* HfVSe2Te2 (space group Cm): r2SCAN+rVV10 net magnetic moment 0.22 μB per atom
* CaCdZnSe3 (space group Imm2): PBEsol+D3(BJ) formation energy -0.88 eV per atom
* Ta4FeP (space group P4/mcc), +2.4% (001) biaxial strain: PBEsol+DMFT largest lasting moment of a d shell in the paramagnet 0.323 μB, largest instantaneous moment of a d shell 1.770 μB, mass enhancement of the quasiparticles 1.135
* Sr3Sb2O8 (space group R-3m), (0001)-plane biaxial strain: +2%, cell clamped out of plane: r²SCAN mean electron effective mass 0.40 electron masses
* N-Nb2O5, +3% (100) biaxial strain: PET-OMAD-S (machine-learned potential) energy relative to the unstrained cell 18.66 meV/atom, mean in-plane stress, positive in tension 7.000 GPa
* CeOF (space group P63/mmc): r²SCAN calculated band gap 0.00 eV
* ordered Mg0.25Zn0.75HfN2 (space group C2): GGA-PBEsol formation energy -1.11 eV per atom
* Mo4Co3Ir (space group Pmm2), under 6 GPa pressure: r²SCAN lattice constant a 4.273 Å, lattice constant b 5.277 Å, lattice constant c 4.623 Å, density 11.99 g/cm³, mean distance to the nearest neighbour 2.591 Å, shortest distance from Mo to its first shell of neighbours 2.573 Å